First-principles data

Within SCAN, Sr2MgReO6 (Fm-3m) (under 20 GPa) (remark: doubtful) is found to have a largest spin moment on one atom of 0.000 μB.
Within GGA-PBE, MgCdZn2S4 (Pm) (+1.5% biaxial strain in the (001) plane) is found to have a lattice constant a of 5.697 Å, a lattice constant b of 4.027 Å, a lattice constant c of 7.899 Å, a density of 3.626 g/cm³, a mean distance to the nearest neighbour of 2.403 Å and a shortest distance from Cd to its first shell of neighbours of 2.558 Å.
Within GGA-PBEsol, MoCrSi2S2 (P2/m) (remark: not the ground state) is found to have a formation energy of -0.13 eV/atom.
A sheet of CdBiO2Cl was studied in HSE06@PBE, where its calculated band gap equals 4.31 eV.
Cu2NiAg (F-43m) was studied in PET-OMat-S (machine-learned potential) (remark: doubtful: the cell is unstable against strain in DFT), where its elastic constant C11 equals 131.4 GPa, its elastic constant C12 equals 142.2 GPa and its elastic constant C44 equals 76.62 GPa.
Within r²SCAN, Cu3TaAs2I2 (Cmm2) ((010)-plane biaxial strain: +1.5%, cell clamped out of plane) is found to have a mean electron effective mass of 1.24 m_e.
CdI2-type HfSe2 (uniaxial strain ∥ [11-20]: -1%) was studied in PBE+D3(BJ), where its energy relative to the unstrained cell equals 1.058 meV/atom and its uniaxial stress, positive in tension equals -1.172 GPa.
WMoSSe3 (P3m1) was studied in rev-vdW-DF2, where its mean electron effective mass equals 0.54 m_e.
Within r²SCAN+D3(BJ), pyrochlore AgTaO3 (Fd-3m) is found to have a hole mass (harmonic mean over directions) of 1.135 m_e.
CdZnSi2O6 (R3) (uniaxial ε_[1-100] = +3%, ε⊥ = 0) was studied in GGA-PBEsol, where its energy relative to the unstrained cell equals 9.200 meV/atom and its uniaxial stress, positive in tension equals 10.26 GPa.
Within PET-MAD-S 1.6 (machine-learned potential), BaSrTi2O6 (Amm2) (-3% (001) biaxial strain) is found to have an energy relative to the unstrained cell of 16.50 meV/atom and a mean in-plane stress, positive in tension of -5.370 GPa.
A free-standing 2D crystal of BiAsSeTe2 was studied in WC, where its electron affinity equals 4.45 eV.